| Formula | Case | Method | Remark | Result |
|---|---|---|---|---|
| zinc blende ZnO co-doped with 16.7% Na and 16.7% Ga on the cation sites | stress-free, one quasi-random Zn32Na8Ga8O48 cell | r²SCAN+rVV10 | - | mean Bader charge of Zn 1.27 e; mean Bader charge of Ga 1.90 e; mean Bader charge of Na 0.85 e; mean Bader charge of O -1.31 e |
| wurtzite AlN with 25% Zn and 25% Sn on the cation sublattice | stress-free, one quasi-random Al24Zn12Sn12N48 cell | r²SCAN+rVV10 | - | mean Bader charge of Zn 1.10 e |
| B3-type ZnO with Mn at 8.33% cation-site occupancy | stress-free, one quasi-random Zn44Mn4O48 cell | r²SCAN+rVV10 | - | mean Bader charge of Zn 1.28 e; mean Bader charge of Mn 1.44 e; mean Bader charge of O -1.29 e |
| planar-constrained hexagonal h-ZnO with 4.17% of the cations replaced by Li and 4.17% by Sc | stress-free, one quasi-random Zn44Li2Sc2O48 cell | r²SCAN+rVV10 | - | mean Bader charge of Zn 1.31 e; mean Bader charge of Li 0.90 e; mean Bader charge of Sc 2.04 e; mean Bader charge of O -1.32 e |
| polar orthorhombic (Pca21) ZrO2 with Zn on 3.12% of the cation sites and compensating vacancies on 1.56% of the O sites | clamped to the polar phase's (111) plane at +2% biaxial strain, in its own lowest orientation, one quasi-random Zr31ZnO63 cell | r²SCAN+rVV10 | - | mean Bader charge of Zn 1.36 e; mean Bader charge of Zr 2.69 e; mean Bader charge of O -1.34 e |
| B1-phase ZnO with Ge occupying 4.17% of the cation sites and 4.17% of the cation sites vacant for charge compensation | stress-free, one quasi-random Zn44Ge2O48 cell | r²SCAN+rVV10 | - | mean Bader charge of Zn 1.34 e; mean Bader charge of Ge 2.48 e; mean Bader charge of O -1.33 e |
| rock salt Zn0.67Mg0.33O with uncompensated vacancies on 4.17% of the O sites | stress-free, one quasi-random Zn32Mg16O46 cell | r²SCAN+rVV10 | - | mean Bader charge of Zn 1.24 e; mean Bader charge of Mg 1.75 e; mean Bader charge of O -1.47 e |
| sodium-substituted zincblende ZnO with a cation-site dopant fraction of 8.33% balanced by vacancies at 4.17% of the oxygen positions | stress-free, one quasi-random Zn44Na4O46 cell | r²SCAN+rVV10 | - | mean Bader charge of Zn 1.27 e; mean Bader charge of Na 0.86 e; mean Bader charge of O -1.29 e |
| (Zn, Mo)-codoped t-ZrO2 (P42/nmc) with dopants on 6.25% and 6.25% of cation sites, respectively | stress-free, one quasi-random Zr28Zn2Mo2O64 cell | r²SCAN+rVV10 | the tetragonal cell is distorted, and is tetragonal only on average | mean Bader charge of Zn 1.40 e; mean Bader charge of Zr 2.69 e; mean Bader charge of Mo 2.82 e; mean Bader charge of O -1.31 e |
| ZnO (wurtzite), Mn content 25% of cation sites | stress-free, one quasi-random Zn36Mn12O48 cell | r²SCAN+rVV10 | an electronic state is unsure | mean Bader charge of Zn 1.28 e; mean Bader charge of Mn 1.43 e; mean Bader charge of O -1.32 e |